First-principles data

Boltzmann equation in PET-MAD, on a structure that the potential relaxed and DFT didn't predicts that ordered K0.875Na0.125Sn0.25Ge0.75 (Pa-3, cubic) (temperature: 300) has a wave-like tunneling fraction of κL at room temperature from the Boltzmann transport equation with a machine learning potential of 65.24 %, a 4ph share of the total scattering rate of heat-carrying phonons at room temperature (phonon BTE with an ML potential) of 9.6 %, a phonon mean free path at 50% cumulative lattice thermal conductivity at room temperature (BTE, machine-learning potential) of 4.7 nm, a phonon thermal conductivity along a at room temperature from the BTE with MLIP force constants of 0.20 W/m·K, a lattice thermal conductivity along the b axis at room temperature from the Boltzmann transport equation with a machine-learning potential of 0.20 W/m·K and a c-axis lattice thermal conductivity at room temperature from the Boltzmann transport equation with a machine-learned potential of 0.20 W/m·K.
Boltzmann equation in PET-MAD, on a structure that the potential relaxed and DFT didn't gives LaBO3 (Pnma, orthorhombic) (temperature: 300) a wave-like tunneling fraction of κL at room temperature from the Boltzmann transport equation with a machine learning potential of 9.73 %, a 4ph share of the total scattering rate of heat-carrying phonons at room temperature (phonon BTE with an ML potential) of 6.1 %, a phonon mean free path at 50% cumulative lattice thermal conductivity at room temperature (BTE, machine-learning potential) of 13.0 nm, a phonon thermal conductivity along a at room temperature from the BTE with MLIP force constants of 3.04 W/m·K, a lattice thermal conductivity along the b axis at room temperature from the Boltzmann transport equation with a machine-learning potential of 3.33 W/m·K and a c-axis lattice thermal conductivity at room temperature from the Boltzmann transport equation with a machine-learned potential of 3.64 W/m·K.
Boltzmann equation in PET-OMAD, on a structure that the potential relaxed and DFT didn't predicts that CdTe2 (Pa-3, cubic) (temperature: 300) has a wave-like tunneling fraction of κL at room temperature from the Boltzmann transport equation with a machine learning potential of 18.63 %, a 4ph share of the total scattering rate of heat-carrying phonons at room temperature (phonon BTE with an ML potential) of 9.8 %, a phonon mean free path at 50% cumulative lattice thermal conductivity at room temperature (BTE, machine-learning potential) of 15.7 nm, a phonon thermal conductivity along a at room temperature from the BTE with MLIP force constants of 0.88 W/m·K, a lattice thermal conductivity along the b axis at room temperature from the Boltzmann transport equation with a machine-learning potential of 0.88 W/m·K and a c-axis lattice thermal conductivity at room temperature from the Boltzmann transport equation with a machine-learned potential of 0.88 W/m·K.
Boltzmann equation in PET-MAD, on a structure that the potential relaxed and DFT didn't predicts that ordered Mg0.25Hg0.25Zn0.5S (I-42m, tetragonal) (temperature: 300) has a wave-like tunneling fraction of κL at room temperature from the Boltzmann transport equation with a machine learning potential of 3.51 %, a 4ph share of the total scattering rate of heat-carrying phonons at room temperature (phonon BTE with an ML potential) of 23.0 %, a phonon mean free path at 50% cumulative lattice thermal conductivity at room temperature (BTE, machine-learning potential) of 61.3 nm, a phonon thermal conductivity along a at room temperature from the BTE with MLIP force constants of 3.78 W/m·K, a lattice thermal conductivity along the b axis at room temperature from the Boltzmann transport equation with a machine-learning potential of 3.78 W/m·K and a c-axis lattice thermal conductivity at room temperature from the Boltzmann transport equation with a machine-learned potential of 2.56 W/m·K.